Computed values

Formula, Case, Method, Bond angle θ(P-H-Ga) [°]
zinc-blende GaP, "point defect H_i, charge +1, C3v symmetry, atom: the defect's H, with 1 P and 1 Ga as neighbours", r2SCAN meta-GGA, 179